Task: estimate the r2SCAN meta-GGA result for an O atom (of a hydroxyl; neighbours Ga at 1.87 Å (which has 4 O), In at 2.15 Å (4 O); H at 1.007 Å; 1.01 Å from the defect) at an O vacancy holding two H (charge +2; as one H on metal and a hydroxyl; the missing O was bonded to 1 In, 1 Ga and 2 Zn; nearest metals In at 1.8 Å, Zn at 2.0 Å, Zn at 2.2 Å, Ga at 2.4 Å and Zn at 3.6 Å) in amorphous In-Ga-Zn-O (In:Ga:Zn = 2:1:1) (remark: such values missed their lab check; a learned potential made the glass).
Answer: C_Q (e²qQ/h) of ¹⁷O 6.21 MHz and electric-field-gradient (EFG) asymmetry η 0.36

Q: What does DD-r2SCAN give for a nearest-neighbor N_O–V_O pair in tetragonal GeO₂ (most stable geometry for each charge state) (remark: not checked against measurements)?
A: The relaxation volume for q = +2, EF at the VBM is 4.5 Å3 and the defect relaxation volume in charge state +2 at EF = E_CBM is 21.2 Å3.

Task: estimate the rev-vdW-DF2 result for Ta(NtBu)(NEt2)3 adsorbed on bare C54-TiSi2(001) (undissociated, 0.64 molecules/nm²) (remark: not checked against measurements; partly dissociated, with a bond stretched by over 18%; the thin slab distorts; the surface is metastable, as it has a lower form; at best metastable, as a reacted form is lower in r2SCAN+rVV10; a bond of the surface opens).
Answer: Ead (negative values indicate attraction to the surface) -2.36 eV

Q: What does DFT (PBEsol) give for a 6-atom Mo cluster on bare cubic TaN(100), distorted (lowest flat-lying form) (remark: a soft, vacancy-free slab, unlike the real crystal)?
A: The closest Mo···Mo contact within the cluster is 2.41 Å, the nearest-neighbor distance to a surface N atom is 2.01 Å, the Bader net charge on the supported cluster (positive = electron-deficient) is 0.55 e, the net spin magnetization of the cluster by Hirshfeld partitioning is 0.0 μB and the adhesion energy from a single-point free-cluster reference at the supported geometry (positive if bound) is 18.12 eV.

Q: What does DFT-LDA give for rutile TiO₂ (pseudomorphic (111) layer on RhO₂, SG C2/m, ideal rutile axes a ≤ b) (remark: not checked against measurements; its symmetry isn't settled)?
A: The lattice parameter along the a axis is 4.493 Å, the cell parameter along the b axis is 4.493 Å, the lattice constant c is 2.952 Å, the V per formula unit is 29.78 Å3 and the maximum deviation of the cell angles from 90° is 1.6 deg.

Q: What does HSE06 on r2SCAN+rVV10 geometries give for vacancy-compensated Gd-doped Pca2₁ HfO₂, Gd on 6.25% of cation sites and vacancies on 1.56% of O sites (film orientation (001), -3% biaxial strain, Hf₃₀Gd₂O₆₃ simulation cell, one quasi-random structure) (remark: not checked against measurements; 4f levels left out)?
A: The theoretical E_gap (counting any defect levels) is 4.88 eV.

Task: estimate the PBEsol + Landauer transport result for the rocksalt-TiC(001)/fcc-Ir(111) interface (bottom-to-top order, 11:16 surface-cell match, maximum strain 1%, 4° twist between close-packed rows of successive crystals) (remark: the same calculation in r2SCAN missed its lab check on sharp joins of pure metals; an idealized interface).
Answer: resistance–area product (RA) 3.40 fΩ m², avg. electron reflectance as seen from the bottom TiC side 38.5 %, 1 − T̄ for electrons incident from the upper Ir (T̄ = mean transmission probability) 90.1 % and Landauer conductance per unit area 0.1894 ×10¹⁵ S/m²

Q: What does PBEsol on r2SCAN+rVV10 geometries give for a free-standing (001) film of 6 cation layers cut from polar orthorhombic (Pca21) HfO2 (polar axis c, 1×2 cell, with 2 × (OH⁻ added on the positive face and H⁺ added on the negative face), doped with 1 Zr for Hf per 52 Å² cell, dopants in the outermost cation layer at the polarization's negative face) (remark: the same calculation in r2SCAN+rVV10 missed its lab check)?
A: The segregation energy from the film's middle (negative if favorable) is -0.113 eV per Zr.

Task: estimate the PBEsol ΔSCF on HSE06 geometries result for a Si atom (bonded to 4 C at 1.88 to 1.89 Å; 6.4 Å into the 4H-SiC from the interface at the C face (000-1) of 4H-SiC) in a stack of SiO2 on the polar faces of 4H-SiC (model 3) (remark: atoms' shifts narrowly missed their lab check; one small model of the interface; the frozen core made Si's shifts 12% too large in test molecules).
Answer: ΔBE(Si 2p) vs. the 4H-SiC interior mean 0.00 eV, Si 2p BE shift excluding final-state screening, referenced to the mean line in the interior of the 4H-SiC 0.00 eV and final-state part of the Si 2p CLS (vs. 4H-SiC interior mean) 0.00 eV

Q: What does DD-PBE0 on HSE06 geometries give for the Oᵢ defect in rock-salt MgO (charge +1, spin 1/2, about C2h symmetry, nucleus: O with 1 O at 1.32 Å and 3 Mg at 1.95 to 2.12 Å, part of the defect and with the most spin, mean of 2 alike)?
A: The isotropic hyperfine parameter a for ¹⁷O is -37.5 MHz, the axial component of the ¹⁷O hyperfine tensor, (A∥ − A_iso)/2 is -75.9 MHz and the atomic spin population (Voronoi partitioning) is 0.403 electrons.

Q: What does r2SCAN+rVV10 give for (Mg, Hf)-codoped w-Al₀.₆₇Sc₀.₃₃N with Mg on 2.08% and Hf on 2.08% of cation sites (fully relaxed, single Al₃₀Sc₁₆HfMgN₄₈ SQS) (remark: this method missed its lab check)?
A: The k_t² is 22.5 %.

Q: What does r2SCAN meta-GGA give for a nearest-neighbor N_As–V_As pair in zinc-blende GaAs (charge state +1) (remark: such values missed their lab check; one k-point can split like atoms by about 0.3 eV)?
A: The ΔEB(As 3d) w.r.t. perfect bulk (initial-state approx., 1 atom, 3.2 Å from defect center) is 0.30 eV, the ΔEB(As 3d) w.r.t. perfect bulk (initial-state approx., 1 atom, 3.4 Å from defect center) is 0.43 eV, the ΔEB(As 3d) w.r.t. perfect bulk (initial-state approx., 1 atom, 4.4 Å from defect center) is 0.15 eV, the initial-state As 3d core-level binding-energy shift relative to the perfect crystal (single atom 5.1 Å from the defect center, lower value of the 2 inequivalent sites at that distance) is 0.17 eV, the As 3d BE(defective) − BE(pristine), initial state only, single atom, higher-valued of 2 kinds of site at 5.1 Å from the defect centre is 0.23 eV and the mean initial-state As 3d binding energy shift of 3 atoms at 5.2 Å from the defect centre, relative to the pristine crystal is 0.19 eV.

Q: What does r2SCAN+rVV10 give for one N2 molecule in hydrogenated a-SiC containing 42 atom % H (Si₄₀C₄₄H₆₀ supercell) (remark: not checked against measurements; the glass is a bond-switching model)?
A: The solution energy at the most stable site (relative to the free gas, negative if bound, median of 5 cells) is 0.01 eV and the median solution energy over 5 cells with zero-point correction (most favourable site in each, relative to the free gas, negative if bound) is 0.05 eV.

Task: estimate the transition-state theory on r2SCAN+rVV10 result for the reaction [C4H9S]* + ZrCl4 → Cl* + [C4H9S]ZrCl3* at a full inhibitor layer of butanethiol (bound by BuSH → C4H9S* + ½ H2; 5.6 per nm²), less one molecule per cell, on clean TiN(100) (1.78 nm² supercell, gas pressure 10 Pa) (remark: not checked against measurements; from a constrained structure, not a true saddle; in the adsorbed product the ligand only bridges to the surface; its electronic state is in doubt; other bonds change too; the reference layer relaxed to a lower form; with estimated vibrations).
Answer: log10(net TOF / s⁻¹) at 150 °C, without competing reactions -10.0, log10(net TOF / s⁻¹) at 250 °C, without competing reactions -8.4 and log10(net TOF / s⁻¹) at 350 °C, without competing reactions -7.2

Task: estimate the scalar-relativistic ωB97M-V result for a single gas-phase pair of neutral Kr and Xe atoms (lowest state found, head-on (180° c.m. scattering), c.m. energies) (remark: the same calculation in r2SCAN missed its lab check on noble gases' repulsion below 80 eV).
Answer: r_min at 1000 eV 0.697 Å and r_min at 3000 eV 0.4876 Å

Task: estimate the TASK on r2SCAN geometries result for crystalline germanium (Fd-3m) with 8.1×10²⁰ cm⁻³ of boron impurities occupying 1.85% of the lattice sites (periodic arrangement of neutral dopant atoms, undoped bulk r2SCAN cell dimensions, without spin-orbit coupling, E_CBM evaluated at L) (remark: the same calculation in HSE06 missed its lab check).
Answer: shift of the absorption edge to higher energy 0.684 eV, hole conductivity effective mass 0.276 mₑ and plasma energy Ep without background dielectric screening 2.01 eV

Q: What does ωB97M-V//ωB97X-D3(BJ) give for gaseous FeCl(CO)⁻ (anion of: carbonylchloroiron) (remark: spin-contaminated)?
A: The GS spin multiplicity is 3.

Task: estimate the optB88-vdW//rev-vdW-DF2 result for CH₃CO on Zn-precovered Ir(111) (15.5 Zn/nm²) (simulation cell of 1.03 nm² in the surface plane) (remark: the same calculation in rev-vdW-DF2 missed its lab check on clean surfaces).
Answer: ΔEf (vs. CH₄(g), H₂O(g), H₂(g)) 2.68 eV and change in adsorption energy relative to the clean surface (positive = weaker binding) 1.45 eV

Task: estimate the DFT-LDA result for GaN:Gd (16.7 cat%), layered hexagonal structure with the layers fixed flat (εxx = εyy = +2% referred to the wurtzite phase's (0001) plane, one SQS realization, Ga₄₀Gd₈N₄₈) (remark: not checked against measurements).
Answer: cell parameter a 3.328 Å and c 4.900 Å

Task: estimate the r2SCAN meta-GGA result for B substituting for Si at the coincidence interface of tetragonal WSi2(110) with Si-terminated 3C-SiC(111) (solute at the most open of the Si sites, 0.71 nm² of interface per solute, matching 4:9 surface unit cells, rotated 0.2°, SiC at -1.7% and -2.5% strain) (remark: not checked against measurements; an idealized interface, with no sites tried inside the SiC).
Answer: segregation energy relative to a substitutional site in bulk WSi₂ (negative = favorable segregation) 0.02 eV

Q: What does DFT (PBEsol) give for a single Ru adatom on two layers of pseudomorphic Ni on Cu(111) (remark: not checked against measurements; the added element's arrangement is assumed)?
A: The adatom migration barrier for hopping in the most favourable direction is 0.117 eV.

Task: estimate the r2SCAN on HSE06 geometries result for the Be_Si defect in low quartz (SiO₂) (charge -1, spin 1/2, about C1 symmetry, nucleus: O with 1 Si at 1.62 Å and 1 Be at 1.64 Å, 2.27 Å from the atom with the most spin).
Answer: ¹⁷O CQ -6.95 MHz and atomic spin population (Voronoi partitioning) 0.456 electrons

Q: What does DD-PBE0 give for an interstitial N2 molecule in amorphous In-Ga oxide (In:Ga = 3:1) (at a site beside a void where it rests at charge 0 as an N2 molecule, with N bonded to In at 2.40 Å, and N bonded to no metal, Fermi level at the conduction band minimum, against N2 gas) (remark: a learned potential made the glass; not checked against measurements; without dispersion; one site in one model; includes a lasting rearrangement of the glass)?
A: The ΔEf (charge 0) is 1.87 eV.

Q: What does RPBE//r2SCAN+rVV10 give for the reaction SiCl2(g) + H* → SiHCl2* (insertion in a surface bond) at a surface C atom at a step's edge on H-saturated 4H-SiC(0001) with single-bilayer steps (2.62 nm² slab cell) (remark: not checked against measurements)?
A: The activation energy from the adsorbed state is 2.27 eV, the apparent activation energy (TS relative to the separated reactants) is 2.47 eV, the barrier for the reverse reaction is 2.64 eV and the overall energy barrier (largest rise from any state to a later one) is 2.47 eV.